Calculated properties

At the r²SCAN level, an O atom (bonded to 3 In and 1 Zn; 2.92 Å from the defect) at interstitial H (charge -1; as a hydroxyl; nearest metals Zn at 2.3 Å, In at 2.5 Å, In at 2.6 Å, In at 2.6 Å and In at 2.8 Å) in amorphous 4:1:1 indium-gallium-zinc oxide (remark: not checked against measurements; a learned potential made the glass; it may ionize in a larger cell; metals trap two of the electrons, and in HSE06 such forms are almost never as stable as charge +1; without the cell's charged background, about 0.2 eV higher per unit of positive charge; with the core hole its sign may differ) shows an initial-state O 1s binding-energy shift (relative to its element's mean in the defect-free film) of 0.05 eV and an initial-state O 1s binding-energy shift (relative to the same atom without the defect) of 0.00 eV.
At the HSE06 level, Ti_i in Si-I (charge +1, 3 unpaired electrons) shows an on-site force constant of Ti (in any direction) of 12.3 eV/Å².
At the ωB97M-V//ωB97X-D3(BJ) level, the gas-phase dissociation iPrCp⁻ → C8H10 (SMILES CC(C)C1=CC=C[C]1) + H⁻ (parent molecule: isopropylcyclopentadienyl radical) (remark: not checked against measurements) shows a dissociation energy at 0 K of 5.83 eV.
According to transition-state theory on ωB97M-V//r2SCAN+rVV10, the reaction OH* + tBuCOOH → O2CtBu* + H2O (tBuCOOH = pivalic acid) on OH-terminated amorphous SiO2 (4.1 OH nm⁻²) (1.45 nm² cell, gas at 10 Pa) (remark: r2SCAN+rVV10 missed its lab check on sticking probabilities; one patch of a glass that a learned potential made; the saddle covers only part of the step; the slab has a lower form) has a Arrhenius activation energy of the reaction from the adsorbed state (250 °C) of 1.20 eV, a log10 of the rate constant of the reaction from the adsorbed state in s⁻¹ (250 °C) of 0.9, a log10 of the reverse rate constant in s⁻¹ (250 °C) of 7.0 and a log10 of the reaction probability per collision (250 °C) of -6.2.
At the CCSD(T)//ωB97X-D3(BJ) level, gaseous YOF (name: fluorooxoyttrium) (remark: not checked against measurements) shows a vertical ionization energy of 9.18 eV, an adiabatic ionization energy of 8.64 eV, a vertical electron affinity of 1.19 eV, an adiabatic electron affinity of 1.28 eV and an anion vertical detachment energy of 1.31 eV.
According to r2SCAN-D4//PBE0-D3(BJ), the gas-phase reaction Mo(NtBu)2(OiPr)2 → Mo(NtBu)2H(OiPr) + Me2CO (remark: not checked against measurements; the saddle lies below the separated products) has an activation enthalpy at 298 K (one step) of 144.7 kJ/mol.
According to HSE06, Bi_Zn in B4 ZnO (remark: a further charge may be stable) has a highest stable charge of 1 e and a lowest stable charge of 0.00 e.
According to RPBE, Cl at the Cu(111)/TiN(111) coincidence interface with N-terminated TiN (one solute atom per 0.66 nm², matched at 4:3 surface cells, rotated by 30°, TiN strained by -2.4% and -2.4%) (remark: the same calculation in r2SCAN missed its lab check; an idealized interface, with no sites tried inside the TiN) has a Rice-Wang change in the work of separation per solute atom (negative if embrittling) (solute on the TiN fracture surface) of -3.02 eV.
According to rev-vdW-DF2, NH2 on the (110) surface of molybdenum precovered with 8.0 oxygen atoms per nm² (1.12 nm² cell) has a net Bader charge on the adsorbate of -0.43 e, a work function change on adsorption of -0.29 eV and a highest harmonic wavenumber of the adsorbate of 3381 cm-1.
At the r²SCAN level, an O atom (bonded to 1 In and 2 Ga at 1.86 to 2.13 Å) in low-density a-InGaZnO4 model with ρ = 4.75 g·cm⁻³ (defect-free, quenched sample 3) (remark: such values missed their lab check; a learned potential made the glass) shows a quadrupole coupling C_Q of ¹⁷O of 5.93 MHz and a field-gradient asymmetry η of 0.33.
According to r2SCAN-D4//ωB97X-D3(BJ), the gas-phase ion-pair formation e⁻ + AlH2(iBu) → AlH2⁻ + iBu⁺ (rearranged) + e⁻ (remark: not checked against measurements) has a thermochemical threshold energy at 0 K of 8.55 eV.
At the LAK on r2SCAN geometries level, Si3Ge in the P-4m2 structure with 1.56% substitution of Ge by As (1.9×10²⁰ cm⁻³) (ordered alloy, periodic array of neutral dopants, at the undoped r2SCAN lattice, no spin-orbit coupling) (remark: the same calculation in HSE06 missed its lab check) shows an optical effective mass along c (undoped host with as many electrons in rigid bands) of 0.315 m_e and an optical effective mass perpendicular to c (undoped host with as many electrons in rigid bands) of 0.557 m_e.
At the RPBE on rescaled r2SCAN geometries level, an interstitial carbon atom paired with a substitutional phosphorus atom on the copper site in Cu (space group Fm-3m, #225) (108-site supercell) (remark: not checked against measurements; only an order of magnitude, with no vibrational entropy) shows a log10 of the equilibrium pairing constant (the pairs' concentration over the product of the lone atoms', all per host atom, in dilute solution at 100 °C) of 5.3 and a log10 of the equilibrium pairing constant (the pairs' concentration over the product of the lone atoms', all per host atom, in dilute solution at 400 °C) of 3.3.
According to optB88-vdW//rev-vdW-DF2, cyclo[CH2CH2CHCHCH](ad) → HCp(ad) + H(ad) on TaSi2(10-12) (Si-terminated) (remark: not checked against measurements) has a reaction energy (each species adsorbed separately) of 0.24 eV.
According to PBE0-D3(BJ)/SMD//B3LYP-D4 with no outer waters, the aqueous conversion of [In(C6H5O2)(H2O)5]²⁺ (octahedral, singlet, ligand bound by 1 phenolic O, protonated at phenolic O) to [In(C6H5O2)(H2O)6]²⁺ (pentagonal bipyramidal, singlet, ligand bound by 1 phenolic O, protonated at phenolic O) (balanced by liquid water; ligand, in any protonation state: catecholate) (remark: not checked against measurements) has a standard Gibbs energy change at 25 °C of 25.3 kJ/mol.
At the r2SCAN+rVV10 level, C on Mo's site in 2H-MoS2 (space group P63/mmc) (remark: this charge state isn't settled) shows a Bader charge of the C atom (defect charge 0) of -0.28 e.
At the r2SCAN+rVV10 level, an O–H⁺ bonded proton at the (110)-plane 180° domain wall in Pca2₁ orthorhombic HfO2 (with the tetragonal pattern reversed and the polar layers in register, charge +1, defect at (0.25, 0.75, 0.25) of the non-polar parent's cell, 3-fold O site, one defect per 73 Å² of wall, wall moving with oxygen crossing the cation plane) (remark: not checked against measurements; depends on the cell's width; a lower path may be missing; uncorrected for its images' field, which can attract the wall) shows a barrier for the wall to step through the defect (easier direction) of 0.216 eV, a barrier for the wall to step through the defect (harder direction) of 0.320 eV, a highest overall climb for the wall to pass the defect (easier direction) of 0.419 eV and a highest overall climb for the wall to pass the defect (harder direction) of 0.419 eV.
At the ωB97M-V//ωB97X-D3(BJ) level, the gas-phase dissociation WCl5(PMe3)⁺ → WCl4(PMe3) + Cl⁺ (remark: not checked against measurements; far from the other functionals) shows a dissociation energy at 0 K of 7.56 eV.
According to ωB97X-D3(BJ), the transition state of the gas-phase ligand exchange Rh(acac)(cod) + Si2H6 → RhH(cod) + CH3C(O)CHC(CH3)OSiH2SiH3 (singlet path; acac: acetylacetonate, cod: 1,5-cyclooctadiene) has a Si-O distance (forming bond) of 2.13 Å and a Si-O Mayer bond order (forming bond) of 0.39.
At the HSE06 level, ThCr2Si2-type BaRh2As2 (r2SCAN structure) shows a product ρλ of resistivity and mean free path (constant mean free path, along a) of 16.4 ×10⁻¹⁶ Ω m², a product ρλ of resistivity and mean free path (constant mean free path, along c) of 16.8 ×10⁻¹⁶ Ω m² and a product ρλ of resistivity and mean free path (constant mean free path, from the conductivity's mean over directions) of 16.6 ×10⁻¹⁶ Ω m².
According to DD-r2SCAN + one-dimensional multiphonon theory with HSE06 coupling, the Ge_C–V_C center in cubic diamond (C) (net spin 1 μB at charge +1 and 2 μB at charge 0) (remark: from an extrapolated curve; other routes probably dominate; such values missed their lab check badly, and real capture can be far faster) has a direct multiphonon capture cross-section at 300 K (hole capture at charge 0) of 2.1e-16 cm².
At the TASK on r2SCAN geometries level, SnO2 (P42/mnm) doped on the Sn site at an atomic ratio Ce/(Ce + Sn) = 2.08% (5.7×10²⁰ cm⁻³) (periodic array of neutral dopants, at the undoped r2SCAN lattice, no spin-orbit coupling) (remark: not checked against measurements) shows a dopant scattering potential for electrons (rms matrix element times cell volume, between states 0.57 Å⁻¹ apart and 1.07 eV from the band edge) of 10 eV Å³.
According to PBEsol (partly with r2SCAN force constants) + T-matrix and Boltzmann transport, Fe_In in bixbyite In2O3 (space group Ia-3, #206) (S6-symmetric In site, neutral, 5 unpaired electrons, 1e20 defects/cm³) (remark: the same calculation in r2SCAN missed its lab check; leaves out scattering by the defect's spin or reorientation) has a lattice thermal conductivity at 300 K (with only the defect's mass change) of 12.5 W/(m K) and a lattice thermal conductivity at 300 K (with only the defect's force-constant change) of 12.3 W/(m K).
According to harmonic transition-state theory on optB88-vdW//rev-vdW-DF2, the reaction Si(CH3)3(N(C(CH3)(NCH3))(CH3))* → Si(CH3)2(N(C(CH3)(NCH3))(CH3))* + CH3* on Ir(111) (remark: the same calculation in rev-vdW-DF2 missed its lab check on barriers) has a log10 of the forward rate constant in s⁻¹ (200 °C) of 4.2, a log10 of the forward rate constant in s⁻¹ (300 °C) of 5.5, a log10 of the forward rate constant in s⁻¹ (400 °C) of 6.5, a log10 of the backward rate constant in s⁻¹ (300 °C, per site at unit coverages) of -5.3 and a log10 of the reaction probability per collision from the gas (300 °C) of -0.3.